Computed values

formula & case & functional & remark & In 1s binding energy shift without final-state effects, relative to the In average in the defect-free film [eV] & ΔEB(In 1s, initial state) with respect to the same site in the defect-free cell [eV] \\
\hline
a-InGaZnO4 (low density, 5.24 g/cc) & In atom (bonded to 5 O; 3.61 Å from the defect) at interstitial H (charge +1; as a hydroxyl; nearest metals Ga at 2.5 Å, Zn at 2.5 Å, Zn at 2.9 Å, In at 3.1 Å and In at 3.4 Å) & r²SCAN & not checked against measurements; a learned potential made the glass; without the cell's charged background, about 0.2 eV higher per unit of positive charge; with the core hole its sign may differ & -0.23 & 0.16 \\